DFT results

compound  space group  measured  theory  remark  result
TlLaSe2  R-3m  -  DFT-r2SCAN  -  enthalpy of formation -1.7 eV/atom
SmMoO4Cl  C2/m  -  DFT-HSE06  4f levels left out  theoretical direct band gap 4.42 eV; theoretical energy gap including spin-orbit interaction 4.04 eV
Li4TiS4  I-42m  -  DFT-r2SCAN  -  enthalpy of formation -1.5 eV/atom
cesium zirconate (Cs2ZrO3)  Cmcm  density 5.2 g/cm³ (orthorhombic, theoretical (X-ray) density)  PBE0  -  theoretical direct band gap 6.17 eV; D_calc 5.14 g/cm³; decomposition energy (negative if stable) -58 meV/atom